DD-PBE0 + transition-state theory with r2SCAN prefactors predicts that vacant O site in amorphous InGaZnO4 (168-atom supercell, sample 6) (remark: a learned potential made the glass; not checked against measurements) has a log10 of the defect's diffusivity in cm²/s (at 100 °C, Fermi level at the conduction band minimum, with trapping at charge 0) of -23.5, a log10 of the defect's diffusivity in cm²/s (at 200 °C, Fermi level at the conduction band minimum, with trapping at charge 0) of -18.5, a log10 of the defect's diffusivity in cm²/s (at 300 °C, Fermi level at the conduction band minimum, with trapping at charge 0) of -15.2 and a log10 of the defect's diffusivity in cm²/s (at 400 °C, Fermi level at the conduction band minimum, with trapping at charge 0) of -12.9. HISS + transition-state theory with r2SCAN prefactors gives hydrogen interstitial (H_i) in a-In-Ga-Zn-O with In:Ga:Zn = 2:3:1 (174-atom supercell, sample 3) (remark: a learned potential made the glass; the activation energy is too high, to judge by measurements; the highest saddle's energy is only estimated) a log10 of the defect's diffusivity in cm²/s (at 100 °C, Fermi level at the conduction band minimum, with trapping at charge -1) of -17.9, a log10 of the defect's diffusivity in cm²/s (at 200 °C, Fermi level at the conduction band minimum, with trapping at charge -1) of -14.3, a log10 of the defect's diffusivity in cm²/s (at 300 °C, Fermi level at the conduction band minimum, with trapping at charge -1) of -12.0 and a log10 of the defect's diffusivity in cm²/s (at 400 °C, Fermi level at the conduction band minimum, with trapping at charge -1) of -10.4. HSE06 (relaxed in HSE06) + transition-state theory with r2SCAN prefactors gives vacant O site in amorphous Ga2O3 (180-atom supercell, sample 4) (remark: a learned potential made the glass; not checked against measurements; corrected for the glass's own relaxation; a lower path may be missing) a log10 of the defect's diffusivity in cm²/s (charge +2, at 100 °C) of -21.9, a log10 of the defect's diffusivity in cm²/s (charge +2, at 200 °C) of -17.6, a log10 of the defect's diffusivity in cm²/s (charge +2, at 300 °C) of -14.9 and a log10 of the defect's diffusivity in cm²/s (charge +2, at 400 °C) of -13.0. HSE06 + transition-state theory with r2SCAN prefactors predicts that H at an interstitial site in amorphous Ga-Zn oxide (Ga:Zn = 2:1 at. ratio) (168-atom supercell, sample 1) (remark: a learned potential made the glass; the activation energy is too high, to judge by measurements) has a log10 of the defect's diffusivity in cm²/s (charge +1, at 100 °C) of -16.6, a log10 of the defect's diffusivity in cm²/s (charge +1, at 200 °C) of -13.3, a log10 of the defect's diffusivity in cm²/s (charge +1, at 300 °C) of -11.2 and a log10 of the defect's diffusivity in cm²/s (charge +1, at 400 °C) of -9.7. HISS + transition-state theory with r2SCAN prefactors predicts that hydrogen interstitial (H_i) in a-In-Ga-Zn-O with In:Ga:Zn = 10:1:1 (177-atom supercell, sample 6) (remark: a learned potential made the glass; the activation energy is too high, to judge by measurements) has a log10 of the defect's diffusivity in cm²/s (charge +1, at 100 °C) of -21.5, a log10 of the defect's diffusivity in cm²/s (charge +1, at 200 °C) of -16.6, a log10 of the defect's diffusivity in cm²/s (charge +1, at 300 °C) of -13.5 and a log10 of the defect's diffusivity in cm²/s (charge +1, at 400 °C) of -11.5.